Calculated properties

An In atom (neighbours O at 2.05, 2.09, 2.14, 2.15 and 2.28 Å; nearest metal Zn at 2.83 Å; 4.32 Å from the defect) at an O vacancy (charge +1; the missing O was bonded to 1 In, 1 Ga and 1 Zn; nearest metals In at 2.0 Å, Zn at 2.0 Å, Ga at 2.6 Å, Ga at 3.2 Å and In at 3.8 Å) in non-crystalline InGaZnO4 formed by cooling at 3 kelvin per picosecond was studied in HSE06 on r2SCAN geometries (remark: not checked against measurements; a learned potential made the glass; it may ionize in a larger cell; this method's Ga and In couplings were 30 to 70% too small in two measured radicals; the isotropic part lacks core polarization; this form is never the stable one in HSE06), where its isotropic part of the ¹¹⁵In hyperfine tensor equals 109 MHz, its ¹¹⁵In hyperfine interaction along the principal axis of weakest coupling equals 107 MHz, its principal ¹¹⁵In hyperfine coupling constant of intermediate magnitude equals 107 MHz and its strongest principal hyperfine coupling to the indium-115 nucleus equals 113 MHz.